Crystal; Symmetry; System; Method; E_strained − E_unstrained [meV atom⁻¹]; Direction-averaged in-plane stress σ_ip (positive for tension) [GPa]
rubidium hydroxide; P21/m; +0.8% (001) biaxial strain; PET-OMAD-S (machine-learned potential); 0.332; 0.402